According to B2GP-PLYP-D3(BJ)//ωB97X-D3(BJ), gaseous TiCl3(NEt2) (name: trichloro(diethylamido)titanium) (remark: not checked against measurements) has a vertical ionization energy of 9.28 eV, a vertical electron affinity (VEA) of 1.26 eV, an adiabatic electron affinity EA_ad of 1.83 eV and an anion vertical detachment energy of 2.15 eV.
According to CCSD(T)//ωB97X-D3(BJ), gaseous AlMe(SMe) (name: (methanethiolato)(methyl)aluminium) (remark: not checked against measurements) has a vertical ionization energy of 7.29 eV, an ionization energy (adiabatic) of 6.51 eV, a vertical electron affinity (VEA) of 1.08 eV, an adiabatic electron affinity EA_ad of 1.47 eV and an anion vertical detachment energy of 1.75 eV.
At the r2SCAN-D4//ωB97X-D3(BJ) level, gaseous ZnMe2(PH3) (name: dimethyl(phosphine)zinc) (remark: not checked against measurements) shows a vertical ionization energy of 8.66 eV and an ionization energy (adiabatic) of 7.72 eV.
According to PBE0-D3(BJ)//ωB97X-D3(BJ), gaseous MgF (name: magnesium monofluoride) (remark: not checked against measurements) has a vertical ionization energy of 8.03 eV, an ionization energy (adiabatic) of 7.97 eV, a vertical electron affinity (VEA) of 1.28 eV, an adiabatic electron affinity EA_ad of 1.32 eV and an anion vertical detachment energy of 1.37 eV.
At the PBE0-D3(BJ)//ωB97X-D3(BJ) level, gaseous AlMe2(SiMe3) (name: dimethyl(trimethylsilyl)aluminium) (remark: not checked against measurements) shows a vertical ionization energy of 8.07 eV, an ionization energy (adiabatic) of 7.29 eV, an adiabatic electron affinity EA_ad of 0.35 eV and an anion vertical detachment energy of 1.01 eV.
At the CCSD(T)//ωB97X-D3(BJ) level, gaseous ZnClBr (name: bromochlorozinc) shows a vertical ionization energy of 11.10 eV.
According to r2SCAN-D4//ωB97X-D3(BJ), gaseous InMe2(dmp) (name: (3-dimethylaminopropyl)dimethylindium (DADI)) (remark: not checked against measurements) has a vertical ionization energy of 7.66 eV and an ionization energy (adiabatic) of 6.77 eV.
According to ωB97M-V//ωB97X-D3(BJ), gaseous InMe3(OH2) (name: aquatrimethylindium) (remark: not checked against measurements) has a vertical ionization energy of 8.70 eV, an ionization energy (adiabatic) of 7.55 eV, an adiabatic EA (anion relaxes to weakly associated fragments) of 0.15 eV and a VDE of the anion (dissociated into weakly bound fragments) of 1.36 eV.